Calculated properties

[RPBE on r2SCAN geometries] TiSi2 (Cmcm), In_Si defect, lowest-energy inequivalent site (remark: not checked against measurements): defect formation energy of dissolved In, chemical potentials fixed by bulk In and bulk Si = 1.39 eV
[DFT-r2SCAN] Pd2Si (P-62m), Ti on Si's site, the lowest of the inequivalent sites, rich limits set by the pure elements or spontaneous vacancies, ignoring other compounds (remark: not checked against measurements): heat of solution of bulk titanium at the Pd-rich limit = -1.55 eV, heat of solution of bulk titanium at the Si-rich limit = 0.53 eV
[PBEsol on rescaled r2SCAN geometries] HfN (Fm-3m), V_N–P complex, P coordination: 6 Hf, incl. E_f(V_N) vs. elemental N, P source: P2 gas (remark: not checked against measurements): heat of solution without zero-point correction = 2.63 eV, impurity solution energy after r2SCAN zero-point correction = 2.70 eV
[PBEsol on r2SCAN geometries] RhAl (Pm-3m), Ru on Al's site, rich limits set by the pure elements or spontaneous vacancies, ignoring other compounds (remark: not checked against measurements): heat of solution of bulk ruthenium at the Rh-rich limit = 1.62 eV, heat of solution of bulk ruthenium at the Al-rich limit = 3.55 eV
[DD-PBE0 on r2SCAN geometries] interstitial Co in OH-containing a-SiO2 at one OH group per six Si, in charge state +2, E_F = (E_VBM + E_CBM)/2, averaged over the most favourable site per cell (remark: not checked against measurements; the glass is a bond-switching model): solution energy (atomic Co reference) = -2.81 eV
[PBEsol on rescaled r2SCAN geometries] TiN (Fm-3m), V_Ti–P complex, P coordination: 3 N, incl. E_f(V_Ti) vs. elemental Ti, P source: P2 gas (remark: not checked against measurements): heat of solution without zero-point correction = 4.64 eV, impurity solution energy after r2SCAN zero-point correction = 4.69 eV
[RPBE on r2SCAN geometries] Ru2Al3 (I4/mmm), Sc_Al defect, lowest of the nonequivalent sites, elemental-reference or zero-vacancy-energy bounds for the rich limits, equilibrium with other compounds disregarded (remark: not checked against measurements): heat of solution of bulk scandium at the Ru-rich limit = -1.04 eV, heat of solution of bulk scandium at the Al-rich limit = 0.09 eV
[PBEsol on r2SCAN geometries] Ta4N3 (I4/mmm), Sb_i defect, ordered-vacancy NaCl-type structure (remark: not checked against measurements): E_sol(Sb) vs. bulk Sb = 7.75 eV
[DFT-r2SCAN] Mo3Si (Pm-3n), Bi_Si defect (remark: not checked against measurements): defect formation energy of dissolved Bi, chemical potentials fixed by bulk Bi and bulk Si = 3.84 eV
[r2SCAN+rVV10 on rescaled r2SCAN geometries] Ta4N5 (I4/m), interstitial C, most stable site, C next to 1 N, host N displaced off the lattice sites, C taken from CH4 with release of H2 (remark: not checked against measurements): heat of solution without zero-point correction = 4.23 eV, impurity solution energy after r2SCAN zero-point correction = 3.70 eV
[RPBE on r2SCAN geometries] Li_i in amorphous Ru70Ta30, largest interstitial voids as initial sites, relaxed, arithmetic mean over sites (remark: not checked against measurements; a learned potential made the glass): E_sol vs. bulk Li = 0.41 eV, dissolution energy at the saddle point of the lowest-barrier hop, relative to bulk Li = 1.55 eV
[rev-vdW-DF2 on r2SCAN+rVV10 geometries] amorphous CaMgSi2O6, one H2 molecule, at one cell's lowest site, centred 2.62 Å from the nearest atom of the undisturbed glass, closest contact H to O 2.38 Å (remark: not checked against measurements; a learned potential made the glass): solution energy (relative to the free gas, negative if bound) = -0.03 eV
[r2SCAN+rVV10 on rescaled r2SCAN geometries] MoP (P-6m2), C_i defect, most stable site, C taken from diamond (remark: not checked against measurements): heat of solution without zero-point correction = 3.94 eV
[DFT-r2SCAN] TiSi (Pnma), Ag_Ti defect (remark: not checked against measurements): defect formation energy of dissolved Ag, chemical potentials fixed by bulk Ag and bulk Ti = 3.60 eV
[PBEsol on r2SCAN geometries] Mo3Al (Pm-3n), Os_Mo defect, chemical-potential range limited by precipitation of the pure elements or by vacancies forming spontaneously, without other compounds as competing phases (remark: not checked against measurements): heat of solution of bulk osmium at the Mo-rich limit = 0.30 eV, heat of solution of bulk osmium at the Al-rich limit = -0.02 eV
[RPBE on r2SCAN geometries] Ta2N (P-31m), Ir_i defect (remark: not checked against measurements; a lower, disordered structure isn't counted): E_sol(Ir) vs. bulk Ir = 6.28 eV
[r2SCAN+rVV10] amorphous Al3O3N, one N2 molecule, at one cell's lowest site, centred 2.08 Å from the nearest atom of the undisturbed glass, closest contact N to O 2.34 Å (remark: not checked against measurements; a learned potential made the glass; for the intact gas, which may also react with the glass): solution energy (relative to the free gas, negative if bound) = 1.76 eV, ZPE correction to the solution energy = 0.07 eV
[optB86b-vdW on r2SCAN geometries] W2C (P-31m), Mg_i defect (remark: not checked against measurements): E_sol(Mg) vs. bulk Mg = 5.42 eV
[PBEsol on r2SCAN geometries] ZrC (Fm-3m), Nb_Zr defect, chemical-potential range limited by precipitation of the pure elements or by vacancies forming spontaneously, without other compounds as competing phases (remark: not checked against measurements): heat of solution of bulk niobium at the Zr-rich limit = -0.50 eV, heat of solution of bulk niobium at the C-rich limit = -1.47 eV
[PBEsol on r2SCAN geometries] Au_i in amorphous NbN, largest interstitial voids as initial sites, relaxed, arithmetic mean over sites (remark: not checked against measurements; a learned potential made the glass; the glass settled further at some sites): E_sol vs. bulk Au = 1.25 eV
[DFT-r2SCAN] RuSi (Pm-3m), Ag_Si defect (remark: not checked against measurements; may not be converged with the cell's size): defect formation energy of dissolved Ag, chemical potentials fixed by bulk Ag and bulk Si = 2.20 eV
[r2SCAN+rVV10 on r2SCAN geometries] Ir_i in amorphous Nb2O5, in charge state +2, E_F = (E_VBM + E_CBM)/2, averaged over the most favourable site per cell (remark: not checked against measurements; a learned potential made the glass; charge or spin leaves the guest in some cells; the glass settled further in some cells): E_sol vs. bulk Ir = 1.63 eV, solution energy (atomic Ir reference) = -5.94 eV
[PBEsol on rescaled r2SCAN geometries] TaSi2 (P6_222), V_Ta–C complex, C coordinated by 4 Si, vacancy formation energy included, C from CH4 releasing H2, removed Ta referenced to elemental Ta (remark: not checked against measurements): heat of solution without zero-point correction = 7.01 eV, impurity solution energy after r2SCAN zero-point correction = 6.47 eV
[optB86b-vdW on r2SCAN geometries] HfB2 (P6/mmm), Al_B defect, chemical-potential range limited by precipitation of the pure elements or by vacancies forming spontaneously, without other compounds as competing phases (remark: not checked against measurements; may not be converged with the cell's size): heat of solution of bulk aluminum at the Hf-rich limit = 2.24 eV, heat of solution of bulk aluminum at the B-rich limit = 3.80 eV